| Compound | Space group | Case | Functional | Mean initial-state C 1s core-level binding energy [eV] | Maximum C 1s BE difference between sites (initial-state estimate) [eV] |
|---|---|---|---|---|---|
| ThFeCH | P4₂/mmc, no. 131 | element: C | r2SCAN, initial state alone | 283.47 | 0.00 |